Calculated properties

At the PBE level, Pt4Sn (space group Cmmm) shows a bulk modulus B of 207 GPa.
According to r2SCAN+rVV10, SnGeI4F4 (space group Cmmm) has a net spin moment of 0.00 μB/atom.
According to PBE, La5Pt2Ge (space group I4/mcm) (no spin) has a calculated density of 8.46 g/cc, an E_coh of 5.33 eV atom⁻¹ and an electronic density of states at the Fermi level N(EF) of 0.82 per eV per atom.
According to r²SCAN, CrSiO3(OH) (space group Pm) has a maximum magnetic moment on an individual atom of 2.32 μ_B, a volume magnetization μ0M of 0.00 T and a FM stabilisation energy against the most favourable competing order of -123 meV per magnetic atom.
At the r²SCAN level, YRhP (space group Pnma) shows a volume of 17.1 Å3/atom.
According to r2SCAN+U, KFe4Pa3O12 (space group Amm2) (element: O) has a principal component of the electric field gradient at the oxygen nucleus of -3.81 10²¹ V/m², an oxygen quadrupole asymmetry parameter of 0.12, a ¹⁷O quadrupole coupling constant CQ of 2.36 MHz and a ¹⁷O NQR frequency of the ±3/2 ↔ ±5/2 transition of 0.7 MHz.
According to r2SCAN+rVV10, EuIF (space group R-3m) has a formation energy per atom of -2.93 eV atom⁻¹.
At the r²SCAN level, MnCoRhGa (space group F-43m) shows a magnetization μ_0M (r2SCAN) of 0.00 T.
At the HSE06 level, NaMn2SbTe (space group I41md) shows a formation energy per atom of -0.61 eV atom⁻¹.
At the r2SCAN+rVV10 level, VI2Br (space group C2/m) (remark: the magnetic order is undecided) shows a maximum magnetic moment on an individual atom of 1.91 μ_B, a volume magnetization μ0M of 0.18 T and a FM stabilisation energy against the most favourable competing order of 0.0 meV per magnetic atom.
At the HSE06 level, Pd2SeSCl2 (space group Cm) shows a computed min. direct gap of 2.06 eV.
According to r²SCAN, Pd2ZnAl (space group Fm-3m) has a calculated density of 9.02 g/cc, an energy above the convex hull of competing phases of 12 meV per atom, an E_coh of 4.06 eV atom⁻¹ and an electronic density of states at the Fermi level N(EF) of 0.34 per eV per atom.